Calculated properties

Formula & Symmetry & Case & Method & RPA-corrected selenium vacancy formation energy [eV] \\
\hline
Ga2SiSe & I-42d & neutral Se vacancy & r2SCAN+rVV10 with the RPA's correction & 3.78 \\